Calculated properties

Calculations on HCOOH* dissociation to HCOO* + H* on CO/Rh(111) with 6.0 CO species/nm² (1.01 nm² surface supercell) with rev-vdW-DF2 (remark: this method missed its lab check on clean surfaces' barriers; any barrier to entering the layer is left out) yield a transition-state energy relative to the gas-phase reactant of -0.41 eV. Calculations on S at the Σ5 (310)[001] symmetric tilt grain boundary in fcc Ag (most stable interstitial site, one solute atom per 1.07 nm²) with DFT-r2SCAN (remark: this method missed its lab check) yield a dopant or impurity segregation energy, bulk Ag substitutional site as zero (negative if trapped) of -0.41 eV. Calculations on Ru on Ge's site in diamond-cubic Ge (space group Fd-3m) (net spin 0 μB at charge 0 and 1 μB at charge -1) with DD-r2SCAN (remark: one charge would lose its carrier to a band) yield a charge-state transition level (0/-) referenced to the VBM of 0.72 eV and a charge-state transition level (0/-) under the CBM of -0.02 eV. With DFT (LDA), we obtain for Ti-substituted Al0.67Sc0.33N in the zinc blende structure, 6.25% of cation sites, charge-balanced by empty cation sites (2.08% of cation sites) (stress-free, Al28Sc16Ti3N48 SQS supercell, one configuration) (remark: not checked against measurements) a unit-cell parameter a of 4.515 Å. With PBE0-D3(BJ)/SMD//B3LYP-D4, we obtain for the aqueous reaction H2O + GeCl(OH)3 → HCl + Ge(OH)4 (undissociated molecules at 1 mol/L in pure water, no explicit solvent) (remark: checked against only a few measurements) a reaction Gibbs energy Δ_rG at 25 °C of 31.4 kJ mol⁻¹. Calculations on the gas-phase dissociative ionization e⁻ + ZrF4(NH3) → ZrF4 + NH3⁺ + 2 e⁻ with B2GP-PLYP-D3(BJ)//ωB97X-D3(BJ) (remark: not checked against measurements) yield an E_th (thermochemical, 0 K) of 11.04 eV. Calculations on substitutional copper on the silicon site in 4H-silicon carbide (space group P63mc, no. 186) (at a hexagonal (h) Si lattice site, total spin moment 1 μB in the -2 charge state and 0 μB in the -3 charge state) with DFT-r2SCAN (remark: such values missed their lab check) yield a structural relaxation energy of the q = -2 state from the atomic positions of the q = -3 state of 0.23 eV, a mean number of phonons emitted (Huang–Rhys factor) on relaxing in charge state -2 from the charge -3 geometry of 2.9, an effective mode energy in charge state -2, one-dimensional -2/-3 configuration coordinate of 64 meV, a structural relaxation energy of the q = -3 state from the atomic positions of the q = -2 state of 0.23 eV, a mean number of phonons emitted (Huang–Rhys factor) on relaxing in charge state -3 from the charge -2 geometry of 2.9 and an effective mode energy in charge state -3, one-dimensional -2/-3 configuration coordinate of 66 meV. Calculations on tetragonal (P42/nmc) Hf0.5Zr0.5O2 with Ca on 6.25% of the cation sites and W on 6.25% of the cation sites (stress-free, one quasi-random Hf14Zr14Ca2W2O64 cell) with r2SCAN+rVV10 (remark: the tetragonal cell is distorted, and is tetragonal only on average) yield an average Bader charge per Ca atom of 1.60 e, an average Bader charge per Hf atom of 2.73 e, an average Bader charge per Zr atom of 2.70 e, an average Bader charge per W atom of 3.13 e and an average Bader charge per O atom of -1.34 e.